Task: estimate the HSE12 result for a (11$\bar{2}$0) slab of Sr$_{2}$SbBr (R$\bar{3}$m) (9.5 Å thick film) (remark: doubtful: it includes the strain energy of another functional's geometry).
Answer: surface energy σ 0.55 J/m²

Task: estimate the r²SCAN result for Ge substituting for As (3-fold site) in Ga$_{2}$B$_{3}$N$_{3}$As$_{2}$ (Cm) (25% Ge doping).
Answer: D(E) averaged from about 0.4 eV below to about 0.4 eV above E$_{F}$ 0.038 states/eV per atom